Computed values

Compound; System; Theory; Remark; Shortest O_ads–Nb_surf bond distance [angstrom]
H2O adsorbed on bare Nb(110); coverage 0.81 per nm², intact; vdW-DF2; at best metastable, as a reacted form is lower in r2SCAN+rVV10; 2.57